First-principles data

We ran HSE06-D3(BJ)//r2SCAN+rVV10 on the etch step (*Si)Si(OH)3 + H2O(g) → *SiH + Si(OH)4(g) (H2O breaking the last Si-Si back bond; once the site has reacted with 2 H2O) on (100) surface of Si₀.₅Ge₀.₅ in the 2×1 reconstruction with one H at each end of every dimer (on the Si atom starting with three Si–O bonds (1.63, 1.64, 1.64 Å) and one Si–Si bond (2.35 Å), rupture of the 2.35 Å bond, 1.22 nm² per cell) (remark: its k-points omit Γ, so the gap may be too wide; may include the relief of strain in an etched pit; one random arrangement of the alloy) and found that its calculated gap of the thin slab with its surface states (after the step, with any gaseous product gone) is 2.23 eV, its highest occupied level of the slab (after the step, with any gaseous product gone, relative to vacuum) is -5.28 eV and its lowest unoccupied level of the slab (after the step, with any gaseous product gone, relative to vacuum) is -3.05 eV.